r2SCAN predicts that bulk AlP (F-43m) in which 1.56% of the aluminum sites are occupied by silicon (impurity density 3.8×10²⁰ cm⁻³) (periodic neutral impurities, r2SCAN lattice of the undoped host, spin-orbit coupling neglected) (remark: not checked against measurements) has an E_F − E_CBM of 0.220 eV.

TASK on r2SCAN geometries gives bulk GaSb (F-43m) in which 3.12% of the gallium sites are occupied by silicon (impurity density 5.5×10²⁰ cm⁻³) (without spin-orbit coupling, r2SCAN+rVV10 cell size and shape kept as before doping, periodically spaced neutral dopants) (remark: not checked against measurements) a height of the Fermi level above the conduction band bottom for rigid-band doping of the pure crystal to the same free-electron density of 0.546 eV and a rigid-band density of states at the Fermi level of the undoped host at the same electron concentration of 2.8e+21 per eV per cm³.

LAK on r2SCAN geometries gives rutile GeO2 (P42/mnm) doped with Cl on 3.12% of the O sites (2.2×10²¹ cm⁻³) (periodic neutral impurities, r2SCAN lattice of the undoped host, spin-orbit coupling neglected) (remark: not checked against measurements) an E_F − E_CBM of the pure host at equal electron concentration with a homogeneous compensating background charge of 1.550 eV.

TASK on r2SCAN geometries gives BAs (space group F-43m) doped with Ge to 1.1×10²¹ cm⁻³ (3.12% substitution of B) (periodic neutral impurities, r2SCAN lattice of the undoped host, spin-orbit coupling neglected) (remark: not checked against measurements) a height of the Fermi level above the conduction band bottom for rigid-band doping of the pure crystal to the same free-electron density of 0.313 eV and a rigid-band density of states at the Fermi level of the undoped host at the same electron concentration of 6.2e+21 per eV per cm³.